Simulation summary

Within r²SCAN, the (102) Fe5 Mn1 surface [Amm2] (top layer MnFe, then Fe) is found to have a work function of 3.95 eV. The (001) surface of Ta3W [Cmcm] (ending in Ta3W over Ta3W) was studied in r²SCAN, where its work function equals 4.82 eV. Within r2SCAN+rVV10, the (111) Ba1 Bi3 surface [Pm-3m] (top layer Ba1 Bi3, then Ba1 Bi3) is found to have a work function of 3.43 eV. Within r²SCAN, the (011) Al1 Ru6 Si5 surface [Immm] (top layer Ru, then Si, Ru, Si and Ru) is found to have a work function of 4.10 eV. Within r²SCAN, the (010) In1 Ni2 Tb2 surface [Cmmm] (top layer Tb, then Ni) is found to have a work function of 2.76 eV. the (101) Ga1 Zr2 surface [I4/mcm] (top layer Zr, then Ga) was studied in r²SCAN, where its work function equals 3.59 eV. the (10-10) Ti3SiC2 MAX phase surface (top layer a half-occupied layer of TiSi, then TiC) was studied in r²SCAN, where its work function equals 4.19 eV. When Ti3SiC2 (P63/mmc) is measured, the work function is 5.07 eV. Within r²SCAN, the (0001) Al13 Ba7 surface [P-3m1] (top layer Al, then Ba) is found to have a work function of 2.92 eV. Within r²SCAN, the (101) surface of FePd7 [I4/mmm] (ending in half a plane of Fe over Pd) is found to have a work function of 4.67 eV. The (001) surface of Zr3Al2 [P42/mnm] (ending in Al over Zr) was studied in r²SCAN, where its work function equals 3.70 eV. the (112) Co2 P2 U1 surface [P4/nmm] (top layer Co, then P) was studied in r²SCAN, where its work function equals 3.89 eV. the (0001) As1 Au1 Eu1 surface [P63/mmc] (top layer a half-occupied layer of Eu, then AuAs) was studied in r²SCAN, where its work function equals 2.16 eV. the (011) Ga1 Ir1 S1 surface [Pmn21] (top layer S, then Ir) was studied in r²SCAN, where its work function equals 4.98 eV. Within r²SCAN, the (001) facet of florenskyite (TiFeP) (top layer Ti, then P) is found to have a work function of 3.99 eV. Within r²SCAN, the (001) surface of Tb2BiO2 [I4/mmm] (ending in Bi over Tb) is found to have a work function of 4.93 eV. the (10-11) Sn3 Zr5 surface [P63/mcm] (top layer Sn, then Zr) was studied in r²SCAN, where its work function equals 3.73 eV. Within r²SCAN, the (110) surface of MgZnRhO4 [Imma] (ending in half a plane of Zn over MgRhO4) is found to have a work function of 4.99 eV. Within r²SCAN, the (10-10) κ-Zr9Mo4B surface (top layer 2 Zr, then B) is found to have a work function of 3.45 eV. the (103) Ag2 Al5 Sr1 surface [Immm] (top layer Ag, then 2 Al) was studied in r²SCAN, where its work function equals 3.96 eV. Within r²SCAN, the (100) Ni1 P1 Ta2 surface [P21/m] (top layer NiP, then 2 Ta) is found to have a work function of 4.43 eV. Within r²SCAN, the (01-18) Au1 Mg4 Pd3 surface [R-3m] (top layer Au1 Mg4 Pd3, then Au1 Mg4 Pd3) is found to have a work function of 4.12 eV. Within r2SCAN+rVV10, the (111) surface of InTe [Fm-3m] (ending in half a plane of In over Te) is found to have a work function of 4.13 eV. Within r²SCAN, the (101) Pd2 Pt5 Zr1 surface [I4/mmm] (top layer Pd, then Pt and Zr) is found to have a work function of 4.69 eV. Within r²SCAN, the (001) S32 Zr23 surface [P1] (top layer Zr3S4, then ZrS4) is found to have a work function of 3.51 eV.